Simulation summary

Formula; Space group; Case; Theory; Remark; Result
Gd2Fe3Ni7; Cmmm, #65; (010) slab; r2SCAN; -; surface energy per unit area 1.92 J m-2
NaHoF4; I4_1/a, #88; gap: HSE06, wavelength: 589, thickness: 500; r2SCAN with independent particles and HSE06's gap; -; "spread of the absorption onset energy E_onset between polarisations 0.08 eV; α at λ = 589 nm 0.00 per μm; theoretical maximum solar cell efficiency for a film 500 nm thick 0.0 %; independent-particle electronic dielectric constant 2.14; Abbe number Vd 106.0"
Mo3N4H; P3m1; -; PBEsol; -; B0 235 GPa
Ta6InSb; Pm-3, #200; (221) slab; r2SCAN; -; surface energy per unit area 2.10 J m-2
TiSi2O3N2; Cmcm; -; r2SCAN; -; "density 3.79 g/cc; E_hull (compound itself excluded from the hull) 281 meV per atom; cohesive energy (E_coh) 6.13 eV atom⁻¹"
Mg2Ir3Sb; P-3m1; -; r2SCAN; -; net spin moment 0.00 μ_B/atom
ScCoB2; Cmcm, #63; -; PBEsol; -; calculated Eg 0.00 eV
LiMg4Pd4GeSb3; R3m, #160; -; PBEsol; -; net spin moment 0.00 μ_B/atom
Zr10Rh9CuSn2Bi8; P-4; temperature: 900, bands: hse06, carriers: electrons, doping: 19; strained cells' stresses (r2SCAN); -; longitudinal modulus CL as entered in AMSET 207 GPa
Nb6IrSi; F4132; (110) surface; r2SCAN; -; surface energy per unit area 2.64 J m-2
TmOs2Si2; I4/mmm; -; phonons alone in r2SCAN, at 300 K; -; electronic mean free path ℓ at room temperature calculated with r²SCAN 6.6 nm
TiRuTe; F-43m, #216; -; Meep, on r2SCAN with the gap of HSE06; -; "wire-grid PER at 365 nm 47.0 dB; transmission of the wire grid at 365 nm 60 %"
DySF; P4/nmm; -; r2SCAN+rVV10; 4f levels left out; calculated EP at the smallest direct gap 0.00 eV
NdAg2Ge2; I4/mmm, #139; (112) slab; r2SCAN; -; surface energy per unit area 1.01 J m-2
HgGe6SiSb2; I-4m2, #119; -; r2SCAN; -; V/N 25.9 Å3/atom
Cu2ZnSiTeS3; Cm, #8; -; r2SCAN; -; r2SCAN Boltzmann-transport lattice thermal conductivity κl along the best-conducting direction at room temperature 6.50 W/m·K